PBEsol gives a neutral vacant Sc site (Va_Sc) in CuS2Sc [P3m1] (36-site supercell, all Δμ = 0 relative to the elemental phases) (remark: doubtful: it includes the strain energy of another functional's geometry) a defect formation energy of 6.8 eV.